Q: What does r²SCAN give for YMgKH6 (space group P3m1)?
A: The mean electron mass is 0.62 electron masses.

Q: What does PBEsol give for ordered Hf0.75Zr0.25O2 (space group Amm2)?
A: The mean electron mass is 0.85 electron masses.

Q: What does PBE give for InNO4 (space group P3221)?
A: The mean electron mass is 0.33 electron masses.

Task: estimate the revTPSS result for Ca4NaAsO3 (space group P-6m2).
Answer: mean electron mass 0.34 electron masses

Q: What does r²SCAN give for Ga6Al2P7As (space group P3m1)?
A: The mean electron mass is 0.30 electron masses.

Q: What does PBE give for a freestanding sheet of GaTe (gallium(II) telluride) (uniaxial strain εyy = +3%, y in-plane and ⊥ shortest lattice vector) (remark: doubtful)?
A: The mean electron mass is 0.29 electron masses.

Q: What does PBE give for Sn2ZrHfPb4O12 (space group Amm2) ((100) biaxial strain, ε = +1%)?
A: The mean electron mass is 0.47 electron masses.

Q: What does mBJ give for InHF2 (space group P4/mmm) ((001) biaxial strain, ε = -2.4%)?
A: The mean electron mass is 0.48 electron masses.

Task: estimate the PBE result for ZrAl2MgO6 (space group P4/mmm).
Answer: mean electron mass 0.67 electron masses

Task: estimate the PBEsol+U result for cubic perovskite barium titanium oxide (uniaxial strain ∥ [001]: -2%).
Answer: mean electron mass 0.62 electron masses
Experiment gives BaTiO3 (P4mm) an electron mass of 6.5 m_e (n-type).

Task: estimate the PBEsol result for a freestanding sheet of GeBi2Te4.
Answer: mean electron mass 0.10 electron masses

Task: estimate the PBE+D3 result for AlGa2In3P6 (space group Cm).
Answer: mean electron mass 0.19 electron masses

Task: estimate the PBE result for 3C-SiC (space group F-43m) (+3% biaxial strain in the (111) plane).
Answer: mean electron mass 0.30 electron masses
In the lab, unstrained SiC (zincblende, F-43m) shows an electron mass of 0.31 m_e.

Q: What does LDA give for TiAl2SrO6 (space group P4/mmm)?
A: The mean electron mass is 0.87 electron masses.

Q: What does PBE give for Hf2InGa2N5 (space group R-3m)?
A: The mean electron mass is 0.40 electron masses.

Task: estimate the PBEsol result for GaInCu2O4 (space group P-3m1) (uniaxial strain ∥ [0001]: +1%).
Answer: mean electron mass 0.45 electron masses

Q: What does rev-vdW-DF2 give for ordered W0.25Mo0.75Te2 (space group P-6m2) (uniaxial strain ∥ [0001]: +2%)?
A: The mean electron mass is 0.52 electron masses.

Task: estimate the LDA result for Zn5SSe2Te2 (space group Imm2).
Answer: mean electron mass 0.10 electron masses

Q: What does PBE+D3 give for CdZnSi2O6 (space group Cm) ((010) biaxial strain, ε = -1.5%)?
A: The mean electron mass is 0.32 electron masses.

Task: estimate the r2SCAN+rVV10 result for K2TaNbO6 (space group P4/mmm) (+2.4% shear strain between [100] and [001]) (remark: doubtful).
Answer: mean electron mass 0.42 electron masses

Q: What does PBE+D3(BJ) give for AlGaB2N4 (space group Pmm2)?
A: The mean electron mass is 0.46 electron masses.

Task: estimate the PBEsol result for Cd3SSe2 (space group R3) ((0001) biaxial strain, ε = +2%).
Answer: mean electron mass 0.07 electron masses

Q: What does WC give for Cs4HFBr2 (space group Cmmm)?
A: The mean electron mass is 0.70 electron masses.

Q: What does PBE give for Cu7InO4 (space group C2/m)?
A: The mean electron mass is 0.22 electron masses.

Task: estimate the PBEsol result for GeSi2O6 (space group C2) (uniaxial ε_[001] = +2.4%, ε⊥ = 0).
Answer: mean electron mass 0.53 electron masses

Task: estimate the mBJ result for Pb2HfZrO6 (space group P4/mmm) (remark: doubtful).
Answer: mean electron mass 0.35 electron masses

Task: estimate the LDA result for Al2GaInO6 (space group R3).
Answer: mean electron mass 0.28 electron masses

Task: estimate the PBE result for Ti2SrCaO6 (space group P4/mmm).
Answer: mean electron mass 0.54 electron masses

Task: estimate the PBEsol result for ordered Mg0.25Zn0.75S (space group Pm).
Answer: mean electron mass 0.19 electron masses

Q: What does PBEsol give for ordered Sn0.5Ge0.5N (space group Ima2) ((001) biaxial strain, ε = -1.5%)?
A: The mean electron mass is 0.26 electron masses.

Q: What does PBEsol give for cubic zirconium oxide?
A: The mean electron mass is 0.76 electron masses.

Task: estimate the PW91 result for GaAlN2 (space group R3m).
Answer: mean electron mass 0.21 electron masses